Crystal, Case, Method, Remark, Result
amorphous InGaZnO4 of low density (5.53 g/cm³), "mean spectrum of 8 random O atoms, defect-free, quenched sample 7, 1 eV broadening, energy scale calibrated to ZnO's measured peak", LAK with a full core hole on r2SCAN geometries, not checked against measurements; a learned potential made the glass, peak cross-section of the O K-edge absorption (the only peak) 0.97 Mb
amorphous In-Ga-Zn-O (In:Ga:Zn = 3:1:2), "O atom (neighbours Zn at 1.95 Å (which has 4 O), Ga at 1.96 Å (5 O), Zn at 1.97 Å (4 O), Zn at 2.07 Å (4 O)), defect-free, melt-quenched sample 7, broadened by 1 eV, energy scale aligned to the experimental peak of ZnO", r2SCAN with a full core hole, not checked against measurements; a learned potential made the glass, peak cross-section of the O K-edge absorption (1st of 4 peaks) 1.29 Mb; peak cross-section of the O K-edge absorption (2nd of 4 peaks) 0.77 Mb; peak cross-section of the O K-edge absorption (3rd of 4 peaks) 0.50 Mb; peak cross-section of the O K-edge absorption (4th of 4 peaks) 0.43 Mb
amorphous In-Ga-Zn-O (In:Ga:Zn = 2:2:1), "O atom (neighbours Zn at 2.05 Å (which has 4 O), In at 2.14 Å (6 O), In at 2.15 Å (5 O), In at 2.18 Å (6 O)), defect-free, melt-quenched sample 8, broadened by 1 eV, energy scale aligned to the experimental peak of ZnO", LAK with a full core hole on r2SCAN geometries, not checked against measurements; a learned potential made the glass, peak cross-section of the O K-edge absorption (1st of 2 peaks) 0.85 Mb; peak cross-section of the O K-edge absorption (2nd of 2 peaks) 0.95 Mb
amorphous In-Ga-Zn-O (In:Ga:Zn = 5:1:3), "O atom (of a hydroxyl; neighbours In at 2.18 Å (which has 5 O), In at 2.20 Å (6 O), Zn at 2.38 Å (5 O); H at 0.998 Å; 1.0 Å from the defect) at interstitial H (charge +1; as a hydroxyl; nearest metals Zn at 2.4 Å, Ga at 2.4 Å, In at 2.4 Å, In at 2.5 Å and Zn at 2.6 Å), 1 eV broadening, energies calibrated against the measured ZnO peak", LAK with a full core hole on r2SCAN geometries, not checked against measurements; a learned potential made the glass, peak cross-section of the O K-edge absorption (the only peak) 1.08 Mb
a-In-Zn-O (cation ratio In:Zn = 1:5), "O atom (of a hydroxyl; neighbours Zn at 2.06 Å (which has 4 O), Zn at 2.07 Å (4 O), Zn at 2.09 Å (4 O); H at 0.970 Å; 0.97 Å from the defect) at interstitial H (charge +1; as a hydroxyl; nearest metals Zn at 2.4 Å, Zn at 2.5 Å, Zn at 2.5 Å, Zn at 2.6 Å and Zn at 2.7 Å), 1 eV broadening, energies calibrated against the measured ZnO peak", r2SCAN with half a core hole, not checked against measurements; a learned potential made the glass; includes a lasting rearrangement of the glass, peak cross-section of the O K-edge absorption (1st of 2 peaks) 1.29 Mb; peak cross-section of the O K-edge absorption (2nd of 2 peaks) 0.67 Mb
amorphous In-Ga-Zn oxide (In:Ga:Zn = 10:1:1), "O atom (neighbours In at 2.00 Å (which has 5 O), In at 2.09 Å (5 O), In at 2.12 Å (6 O)), defect-free, quenched sample 7, 1 eV broadening, energy scale calibrated to ZnO's measured peak", r2SCAN with half a core hole, not checked against measurements; a learned potential made the glass, peak cross-section of the O K-edge absorption (1st of 4 peaks) 1.14 Mb; peak cross-section of the O K-edge absorption (2nd of 4 peaks) 0.76 Mb; peak cross-section of the O K-edge absorption (3rd of 4 peaks) 0.63 Mb; peak cross-section of the O K-edge absorption (4th of 4 peaks) 0.57 Mb
amorphous In-Ga-Zn-O (In:Ga:Zn = 2:3:1), "O atom (neighbours Ga at 1.78 Å (which has 4 O), In at 2.05 Å (5 O), In at 2.18 Å (6 O)), defect-free, melt-quenched sample 5, broadened by 1 eV, energy scale aligned to the experimental peak of ZnO", LAK with a full core hole on r2SCAN geometries, not checked against measurements; a learned potential made the glass, peak cross-section of the O K-edge absorption (1st of 3 peaks) 1.02 Mb; peak cross-section of the O K-edge absorption (2nd of 3 peaks) 0.70 Mb; peak cross-section of the O K-edge absorption (3rd of 3 peaks) 0.61 Mb
a-In-Ga-O (cation ratio In:Ga = 1:1), "O atom (neighbours In at 2.04 Å (which has 5 O), In at 2.06 Å (6 O), In at 2.10 Å (5 O); 2.69 Å from the defect) at an O vacancy (charge 0; the missing O was bonded to 3 In and 1 Ga; nearest metals In at 1.7 Å, Ga at 1.8 Å, In at 2.2 Å, In at 2.6 Å and Ga at 3.0 Å), 1 eV broadening, energies calibrated against the measured ZnO peak", LAK with a full core hole on r2SCAN geometries, not checked against measurements; a learned potential made the glass, peak cross-section of the O K-edge absorption (1st of 3 peaks) 0.93 Mb; peak cross-section of the O K-edge absorption (2nd of 3 peaks) 0.62 Mb; peak cross-section of the O K-edge absorption (3rd of 3 peaks) 0.61 Mb
amorphous In-Ga-Zn-O (In:Ga:Zn = 1:1:2), "O atom (neighbours Zn at 1.88 Å (which has 3 O), In at 2.12 Å (5 O), In at 2.19 Å (5 O); 2.44 Å from the defect) at an O vacancy (charge +2; the missing O was bonded to 1 In and 3 Zn; nearest metals In at 2.1 Å, Zn at 2.3 Å, Zn at 2.5 Å, Zn at 2.8 Å and Ga at 3.4 Å), 1 eV broadening, energies calibrated against the measured ZnO peak", LAK with a full core hole on r2SCAN geometries, not checked against measurements; a learned potential made the glass, peak cross-section of the O K-edge absorption (1st of 3 peaks) 1.04 Mb; peak cross-section of the O K-edge absorption (2nd of 3 peaks) 0.62 Mb; peak cross-section of the O K-edge absorption (3rd of 3 peaks) 0.62 Mb
a-Ga-Zn-O (cation ratio Ga:Zn = 5:1), "O atom (neighbours Ga at 1.84 Å (which has 4 O), Ga at 1.84 Å (4 O), Zn at 2.06 Å (4 O); 2.35 Å from the defect) at an O vacancy (charge +2; the missing O was bonded to 3 Ga and 1 Zn; nearest metals Zn at 2.3 Å, Ga at 2.4 Å, Ga at 2.5 Å, Ga at 2.6 Å and Ga at 3.2 Å), 1 eV broadening, energies calibrated against the measured ZnO peak", LAK with a full core hole on r2SCAN geometries, not checked against measurements; a learned potential made the glass; includes a lasting rearrangement of the glass, peak cross-section of the O K-edge absorption (1st of 3 peaks) 1.01 Mb; peak cross-section of the O K-edge absorption (2nd of 3 peaks) 1.13 Mb; peak cross-section of the O K-edge absorption (3rd of 3 peaks) 0.38 Mb
a-Ga-Zn-O (cation ratio Ga:Zn = 2:1), "O atom (of a hydroxyl; neighbours Ga at 1.93 Å (which has 5 O), Zn at 2.18 Å (5 O), Zn at 2.24 Å (5 O); H at 0.971 Å; 0.97 Å from the defect) at interstitial H (charge +1; as a hydroxyl; nearest metals Ga at 2.3 Å, Zn at 2.6 Å, Zn at 2.6 Å, Ga at 3.0 Å and Zn at 3.3 Å), 1 eV broadening, energies calibrated against the measured ZnO peak", r2SCAN with a full core hole, not checked against measurements; a learned potential made the glass, peak cross-section of the O K-edge absorption (1st of 3 peaks) 2.00 Mb; peak cross-section of the O K-edge absorption (2nd of 3 peaks) 0.67 Mb; peak cross-section of the O K-edge absorption (3rd of 3 peaks) 0.59 Mb
amorphous In-Ga-Zn-O (In:Ga:Zn = 2:1:3), "mean spectrum of 8 random O atoms, defect-free, melt-quenched sample 7, broadened by 1 eV, energy scale aligned to the experimental peak of ZnO", LAK with a full core hole on r2SCAN geometries, not checked against measurements; a learned potential made the glass, peak cross-section of the O K-edge absorption (the only peak) 0.92 Mb
a-In-Ga-O (cation ratio In:Ga = 3:1), "O atom (neighbours Ga at 1.87 Å (which has 4 O), In at 2.19 Å (6 O), In at 2.33 Å (6 O), In at 2.46 Å (7 O)), defect-free, melt-quenched sample 7, broadened by 1 eV, energy scale aligned to the experimental peak of ZnO", LAK with a full core hole on r2SCAN geometries, not checked against measurements; a learned potential made the glass, peak cross-section of the O K-edge absorption (1st of 2 peaks) 1.24 Mb; peak cross-section of the O K-edge absorption (2nd of 2 peaks) 1.01 Mb
a-In-Zn-O (cation ratio In:Zn = 5:1), "O atom (neighbours Zn at 2.00 Å (which has 4 O), In at 2.03 Å (5 O), In at 2.23 Å (6 O), In at 2.39 Å (6 O); 2.11 Å from the defect) at an O vacancy (charge +2; the missing O was bonded to 4 In; nearest metals In at 1.8 Å, In at 2.4 Å, In at 2.9 Å, In at 3.0 Å and Zn at 3.2 Å), 1 eV broadening, energies calibrated against the measured ZnO peak", r2SCAN with a full core hole, not checked against measurements; a learned potential made the glass, peak cross-section of the O K-edge absorption (1st of 2 peaks) 1.02 Mb; peak cross-section of the O K-edge absorption (2nd of 2 peaks) 0.71 Mb
amorphous In-Ga-Zn-O (In:Ga:Zn = 1:2:1), "O atom (neighbours Ga at 1.88 Å (which has 4 O), In at 2.07 Å (4 O), Zn at 2.09 Å (4 O), Ga at 2.11 Å (5 O); 2.47 Å from the defect) at an O vacancy (charge +2; the missing O was bonded to 2 In, 1 Ga and 1 Zn; nearest metals Ga at 2.1 Å, In at 2.3 Å, Zn at 2.6 Å, In at 3.1 Å and Zn at 3.3 Å), 1 eV broadening, energies calibrated against the measured ZnO peak", LAK with a full core hole on r2SCAN geometries, not checked against measurements; a learned potential made the glass, peak cross-section of the O K-edge absorption (1st of 3 peaks) 1.19 Mb; peak cross-section of the O K-edge absorption (2nd of 3 peaks) 0.52 Mb; peak cross-section of the O K-edge absorption (3rd of 3 peaks) 0.36 Mb
amorphous In-Ga-Zn-O (In:Ga:Zn = 5:1:6), "O atom (neighbours Zn at 2.04 Å (which has 4 O), In at 2.11 Å (6 O), In at 2.30 Å (6 O), In at 2.36 Å (6 O)), defect-free, melt-quenched sample 7, broadened by 1 eV, energy scale aligned to the experimental peak of ZnO", r2SCAN with half a core hole, not checked against measurements; a learned potential made the glass, peak cross-section of the O K-edge absorption (1st of 2 peaks) 1.39 Mb; peak cross-section of the O K-edge absorption (2nd of 2 peaks) 0.81 Mb